Ag2CdSnSe2S2 (space group #4) by r2SCAN+rVV10 => V/N 25.8 Å^3/atom
MnRu2Ga3 (space group #5) by r²SCAN => modulus of rigidity (G) 52 GPa, Young modulus 143 GPa
BaC2 (barium acetylide) (space group #152) by r²SCAN => K0 39 GPa
(111)-oriented MnRh2O4 surface (space group #227) by r²SCAN (remark: on (111), next to Rh) => E_ads(dissociated H2, adjacent fragments, r2SCAN) -1.19 eV
Mg47Zn6OsN36 (space group #174) by r²SCAN => D_calc 3.32 g/cc, energy above the lowest-energy combination of other phases 72 meV per atom, crystal binding energy relative to isolated atoms 3.75 eV atom⁻¹
CsLaTe2 (space group #63) by r2SCAN+rVV10 => D_calc 5.23 g/cc, crystal binding energy relative to isolated atoms 4.23 eV atom⁻¹
2H-copper scandium oxide, O monovacancy by r2SCAN, against HSE06's band edges => depth of the V_O donor level below the conduction band edge 2.50 eV, deepest defect level measured from the nearest band edge 1.17 eV, acceptor energy level EA measured from the top of the valence band 2.95 eV
CoVTe2 (space group #164) by r²SCAN => modulus of rigidity (G) 40 GPa, Young modulus 102 GPa